First-principles data

When the (0 1 0) CuHf surface in Cmcm is calculated with RPBE (remark: on (010), next to Hf), the E_ads(dissociated O2, adjacent fragments, RPBE) is -10.04 eV.